| Compound | Symmetry | Method | Result |
|---|---|---|---|
| G-phase Hf6Co16Si7 | - | r²SCAN | crystallographic density Dx 10.17 g/cm^3; E_hull (compound itself excluded from the hull) -64 meV/atom; atomisation energy per atom 5.66 eV/atom; N(EF) 0.39 per eV per atom |
| Ag2ZnSiSe4 | I-4 | r²SCAN | crystallographic density Dx 5.38 g/cm^3; E_hull (compound itself excluded from the hull) 5 meV/atom; atomisation energy per atom 3.22 eV/atom |